Computed values

Calculations on ZnGeSe2 (P3m1) with HSE06 yield a theoretical band gap of 1.67 eV.
Calculations on MgInCu (P4/nmm) with HSE06 yield a theoretical band gap of 0.00 eV.
Calculations on Cr2Mn3Al (P4/mmm) (20 GPa) with HSE06 yield a theoretical band gap of 0.00 eV.
With r2SCAN+rVV10, we obtain for SrThBr6 (C2/m) a theoretical band gap of 4.30 eV.